Computed values

Crystal & Symmetry & System & Theory & Total magnetic moment per cell [μB] & Largest atomic spin magnetic moment [μB] \\
\hline
tetragonal AgAlSiO$_{4}$ & I-4 & Ga at the Si position, 1 in 5 & WC & 0.999 & 0.104 \\
double perovskite Sr2AlTaO6 & Fm-3m & Ir substituting for Ta, 1 in 4 & DFT-PBEsol & 1.999 & 1.037 \\
rhombohedral Na$_{3}$LuCl$_{6}$ & R-3 & neutral Cl self-interstitial, 30-atom cell & vdW-DF-C09 & 1 & 0.434 \\
cubic BaSiF$_{6}$ (barium hexafluorosilicate) & Fm-3m & neutral F vacancy, 32-atom cell & r²SCAN+D3(BJ) & 1 & 0.115 \\
trigonal CaMg$_{2}$AsSb & P3m1 & neutral Mg self-interstitial, 45-atom cell & TM & 0.000 & 0.000 \\
rhombohedral ScInMn$_{2}$O$_{6}$ & R3 & Ga at the In position, 1 in 4 & WC & 32 & 4.103 \\
Ga2TaSbO8 & Cmmm & neutral Ga vacancy, 24-atom cell & DFT-PBEsol & 3 & 0.595 \\
barium titanium nitride BaTiN2 & P4/nmm & neutral Ti vacancy defect, 32-atom supercell & r²SCAN+D3(BJ) & 4 & 0.979 \\